Computed values

host Ga-O bond close to the interface of an amorphous Al2O3 film on amorphous In3GaZn2O8, 0.4 Å into the amorphous Al2O3 from interface 1, total charge 0, reaction: Ga-O + NH3 → Ga-NH2 + H-O by r²SCAN+rVV10 (remark: one path at one site in one model; a doubtful saddle; no saddle lies above both ends; not checked against measurements) -> TS energy referenced to the separated reactants, neutral site and gas-phase NH3 1.31 eV